Computed values

Task: estimate the r²SCAN molecular dynamics result for the recoil ejection of AlF from the surface of (110) surface of aluminum, initially bare, with 6.7 fluorine atoms added per square nanometer (collective kick of the AlF unit (shared ligands in) along the surface normal, outward, 7 Al–Al and 1 F–Al bonds to the surface, Al at −3.85 Å relative to the highest atom, 0.90 nm² cell, 0 K, one 4.446 eV trajectory).
Answer: rise of the AlF (at 226.79 fs) 3.52 Å, rise of the AlF (at 295.44 fs) 4.00 Å, rise of the AlF (at 383.71 fs) 4.50 Å, rise of the AlF (at 485.05 fs) 5.01 Å and rise of the AlF (at 576.58 fs) 5.51 Å